compound	space group	system	functional	result
Nb	-	biaxially strained by +0.75% in the (001) plane	PET-OMAD-S (machine-learned potential)	elastic strain energy 0.989 meV/atom; mean in-plane stress (negative in compression) 1.200 GPa
ordered AlP0.25As0.75	Pmm2, no. 25	biaxially strained by +2% in the (001) plane	DFT-PBEsol	elastic strain energy 5.863 meV/atom; mean in-plane stress (negative in compression) 2.093 GPa
K2TaNbO6	Amm2	-1.5% biaxial strain in the (001) plane	DFT-PBEsol	elastic strain energy 7.795 meV/atom; mean in-plane stress (negative in compression) -6.304 GPa
1T-SnSe2	-	uniaxial strain ε = +1% along [1-100]	PBE+D3	elastic strain energy 0.678 meV/atom; stress along the uniaxial loading direction (positive for tension) 0.861 GPa